Computed values

With r²SCAN+rVV10, we obtain for BaAg5Se4 (Immm) an electron occupation of the 4d subshell per silver atom of 9.8, a silver 4d band centre (filled states only, Fermi level at zero) of -3.84 eV, an electron occupation of the 5p subshell per barium atom of 6.0, a barium 5p band centre (filled states only, Fermi level at zero) of -12.69 eV, an electron occupation of the 4p subshell per selenium atom of 5.0 and a selenium 4p band centre (filled states only, Fermi level at zero) of -2.78 eV.